Simulation summary

compound & symmetry & theory & result \\
\hline
TiMo$_2$SnSe$_8$ & #12 & DFT (PBEsol) & shortest distance from Sn to its first shell of neighbours 2.738 Å; longest distance from Sn to its first shell of neighbours 2.756 Å \\
NiPd$_5$Ge$_2$Si & #6 & DFT (PBEsol) & theoretical band gap 0.0 eV \\